| Formula | System | Functional | Remark | Switching barrier [meV per formula unit] |
|---|---|---|---|---|
| polar orthorhombic (Pca21) Hf0.5Zr0.5O2 with Ce on 6.25% of the cation sites | (111) film at 0% biaxial strain, one quasi-random Hf15Zr15Ce2O64 cell, uniform polarization reversal through the tetragonal structure | HSE06 on r²SCAN+rVV10 geometries | not checked against measurements | 49.8 |